compound; space group; method; result
tetragonal ScCoNiSi2; I-4m2, #119; DFT-r2SCAN; "3p-projected electron count per Si site in the occupied bands 3.2; centroid of the occupied Si 3p PDOS (EF = 0) -3.92 eV"
monoclinic BaCaI4; P2/m, #10; r2SCAN+rVV10; average electron effective mass 0.70 m_e
tetragonal Nb4GaB; P4/mcc, #124; DFT-r2SCAN; "dNN(Nb–B) 2.44 Å; nearest-neighbour spacing d(Ga–Ga) 2.53 Å"
rhombohedral Sr2Re6S11; R-3c, #167; r2SCAN + SOC; "spin splitting of the valence band 0.00 meV; α (VB spin splitting) 0.00 eV Å; SOC-induced conduction-band spin splitting 0.00 meV; k-linear conduction-band spin-splitting coefficient 0.00 eV Å"
gamma-barium pentafluoroaluminate; -; DFT-r2SCAN; Eg (r2SCAN, no SOC) 8.47 eV
tetragonal HfPd5P; P4/mmm, #123; DFT-r2SCAN; density of states at the Fermi level with spin-orbit coupling 0.41 per eV per atom
orthorhombic LiAlP4O12; Pbcn, #60; DFT-r2SCAN; "dNN(P–O) 1.47 Å; dNN(Al–O) 1.88 Å; dNN(Li–O) 1.88 Å"
monoclinic Cs3Pu(PO4)2; C2/m, #12; r2SCAN+U; "energy above the convex hull 0.0 meV per atom; ρ 5.34 g cm⁻³"
rhombohedral C12H30IKN6O6; R-3, #148; r2SCAN+rVV10 shifted to the HSE06 gap; "photon energy at which the direct absorption coefficient reaches 1 μm⁻¹ 4.97 eV; theoretical absorption onset relative to the band gap 0.08 eV; photon energy at which the direct absorption coefficient reaches 10 μm⁻¹ 6.17 eV; direct absorption coefficient at 589 nm 0.00 per μm; η_max of an ideal 0.5 μm thick solar cell (direct transitions only) 0.0 %"
triclinic MgTi2O4; P1, #1; DFT-HSE06; size of the largest magnetic moment inside any titanium atomic sphere 0.71 μB
La3Mg4Rh4; Immm; DFT-r2SCAN; "dNN(Mg–Rh) 2.68 Å; dNN(La–Rh) 2.95 Å"
monoclinic Na4BiInO6; C2, #5; DFT-r2SCAN; atomic volume 12.6 Å^3/atom
Ni5Pt6Zn; Immm; DFT-r2SCAN; atomic volume 13.3 Å^3/atom
rhombohedral NiTe2Br; R-3m, #166; DFT-r2SCAN; enthalpy of formation -0.29 eV atom⁻¹
monoclinic lanthanum sulfide chloride (LaSCl); P21/c, #14; r2SCAN+rVV10; "dNN(La–S) 2.85 Å; dNN(La–Cl) 2.94 Å"
orthorhombic RbAgPuSe3; Cmcm, #63; r2SCAN+rVV10; "conduction-band effective mass along a 3.8 m_e; electron effective mass me* along the c direction 12 m_e"